First-principles data

formula; symmetry; case; functional; remark; result
gas-phase silylation Ni(tmeda)Cl2 + Si2H6 → Ni(tmeda)(SiH3)Cl + SiH3Cl; -; tmeda: tetramethylethylenediamine; PW6B95-D3(BJ)//ωB97X-D3(BJ); not checked against measurements; activation enthalpy ΔH‡ at 298 K for the triplet pathway from isolated reactants 95.4 kJ mol⁻¹
gaseous OsBr3⁺; -; triplet, cation of: osmium tribromide; ωB97X-D3(BJ); -; "r(Os-Br) (center to ligand) 2.246 Å; Br-Os-Br bond angle 120 °"
pristine Mo(110); -; "reaction MoCp2H2 → C10H11Mo* + H* (by C-H scission; MoCp2H2 = bis(cyclopentadienyl)dihydridomolybdenum) at a full inhibitor layer of acetylacetone (enol) (bound by Hacac → C5H7O2* + ½ H2; 3.3 per nm²), supercell area of 1.54 nm²"; r2SCAN+rVV10; "not checked against measurements; a product has no bond to the surface, and might desorb"; reaction energy to the adsorbed products, relative to the separated reactants 1.36 eV
Pca2₁ Hf0.5Zr0.5O2 with 6.25% Be on cation sites, compensated by vacancies on 3.12% of O sites; -; fully relaxed, single Hf15Zr15Be2O62 SQS; r2SCAN+rVV10; not checked against measurements; "Hill average of the bulk modulus, KH 205 GPa; Hill average of the shear modulus, μH 93 GPa"
TiSi; Pnma; substitutional Cu on the Si site; r2SCAN + defect scattering theory; "not checked against measurements; only the initial slope, as a whole at.% may add far less; may not be converged with the cell's size"; "direction-averaged residual resistivity per atomic percent in the dilute limit 57.4 μΩ cm per at.%; a-axis residual resistivity per atomic percent in the dilute limit 60.5 μΩ cm per at.%; b-axis residual resistivity per atomic percent in the dilute limit 60.1 μΩ cm per at.%; Δρ0,c per at.% in the dilute limit 51.5 μΩ cm per at.%"
AlH3 adsorbed on Ni(111); -; -; r2SCAN+rVV10//rev-vdW-DF2; the same calculation in rev-vdW-DF2 missed its lab check on binding energies; "harmonic ΔG_ads at 200 °C, 10 Pa -1.60 eV; harmonic ΔG_ads at 300 °C, 10 Pa -1.36 eV; harmonic ΔG_ads at 400 °C, 10 Pa -1.12 eV"
Cu; Fm-3m; atomic fluorine adsorbed on the (111) surface, unreconstructed vicinal (332) surface, close-packed B-type steps (triangular microfacet), terrace width 11.7 Å, one F atom per 7.6 Å of step length; RPBE on rescaled PBEsol geometries; not checked against measurements; "energy gain on moving from the preferred terrace site to the preferred step site (positive if more stable at the step) 0.34 eV; ΔE_step per unit step length (F, terrace → step) -43 meV/Å; log10 enrichment factor of the preferred step site over the preferred terrace site from dilute-limit Boltzmann statistics at 25 °C 5.7; log10 enrichment factor of the preferred step site over the preferred terrace site from dilute-limit Boltzmann statistics at 200 °C 3.6; log10 enrichment factor of the preferred step site over the preferred terrace site from dilute-limit Boltzmann statistics at 400 °C 2.5"
aqueous-phase reaction H2O2 + SiF3(N(SiH3)2) → SiF3(OOH) + SiH3(NHSiH3); -; undissociated solutes at 1 mol L⁻¹ in pure water, no explicit solvent molecules; PBE0-D3(BJ)/SMD//B3LYP-D4; checked against only a few measurements; ΔG at 25 °C 6.2 kJ mol⁻¹
Ru(EtCp)(dmpd) adsorbed on Ru(0001) precovered with 1.3 dmpd per nm²; -; 1.59 nm² cell, dmpd: 2,4-dimethylpentadienyl; optB88-vdW//rev-vdW-DF2; the same calculation in rev-vdW-DF2 missed its lab check on clean surfaces; energy of adsorption (negative = exothermic) -1.37 eV
Si; -; Bi–N defect pair (Bi_{Si}–N_{i}), charge +1, Cs symmetry, local vibrational mode: the 3rd highest of 3, mostly of atoms other than the defect's N; r2SCAN meta-GGA; -; "wave number within the harmonic approximation 540 1/cm; harmonic frequency calculated in the 64-atom host supercell with one k-point 550 1/cm"
monoclinic HfO2; P21/c; substitutional N on the O site, O site with Hf coordination number 3 and average bond distance 2.08 Å, supercell moment 1 μB for charge +2, 0 μB for charge +1, metastable atomic arrangement for charge +1; HSE06 hybrid DFT; "it has rearranged away from the named sites; one charge is never the lowest (negative U); such values missed their lab check"; "relaxation energy in charge state +2, from the equilibrium geometry of charge state +1 1.72 eV; Huang-Rhys parameter for charge state +2, from the relaxed geometry of charge state +1 67; effective phonon energy ħΩ in charge state +2, along the +2/+1 configuration coordinate 23 meV; relaxation energy in charge state +1, from the equilibrium geometry of charge state +2 1.33 eV; Huang-Rhys parameter for charge state +1, from the relaxed geometry of charge state +2 47; effective phonon energy ħΩ in charge state +1, along the +2/+1 configuration coordinate 24 meV"
gaseous Sn(NMe2)2; -; name: bis(dimethylamido)tin; ωB97M-V//ωB97X-D3(BJ); -; "N 2p AO contribution to the ionized MO (vertical ionization) 74 %; H 1s AO contribution to the ionized MO (vertical ionization) 17 %; RMS radius of the orbital vacated by vertical ionization 2.3 Å"